First-principles data

Task: estimate the RPBE result for diffusion of the pair of substitutional S and a vacancy on Si sites along the (114)[1-10] symmetric tilt grain boundary in C11b WSi2 (remark: not checked against measurements).
Answer: E_segr vs the same defect in bulk WSi2 (<0 = bound) -2.54 eV